{"compound": "Bi2Ca4O", "space_group": "I4/mmm", "method": "HSE06", "calculated least direct gap [eV]": 1.76, "calculated band gap with spin-orbit coupling [eV]": 0.89, "density [g/cm³]": 5.31, "energy above competing phases [meV/atom]": -53}
{"compound": "α-Ga4GeO8", "space_group": "C2/m", "method": "r2SCAN", "lattice thermal conductivity along a at 300 K by the Boltzmann equation in r2SCAN [W/(m K)]": 9.38, "lattice thermal conductivity along b at 300 K by the Boltzmann equation in r2SCAN [W/(m K)]": 22.60, "lattice thermal conductivity along c at 300 K by the Boltzmann equation in r2SCAN [W/(m K)]": 12.32, "free path beyond which half of the heat is carried at 300 K by the Boltzmann equation in r2SCAN [nm]": 55.8, "mean lattice thermal conductivity with one isotope of each element at 300 K by the Boltzmann equation in r2SCAN [W/(m K)]": 15.24, "share of the heat-carrying phonons' scattering that is by four-phonon collisions at 300 K by the Boltzmann equation in r2SCAN [%]": 4.2}